Computed values

Formula; Case; Functional; Remark; Infrared band strength per cell, summed over the two in-plane axes [km/mol]
SiO2(101) (α-cristobalite, 4.9 single silanols/nm²); "band of the wag of SiH2 bonded to two O (mixed with the Si-O stretch of OH bonded to Si; one mode per cell) at the reacting site after the step O-SiH3* + H2O → O-SiH2(OH)* + H2 (earlier: SiH3(NiPr2) binds at O-H and loses NiPr2 as HNiPr2), cell area 1.6 nm²"; DFT-PBEsol; "not checked against measurements; the product may have lower forms; rough, from few k-points"; 300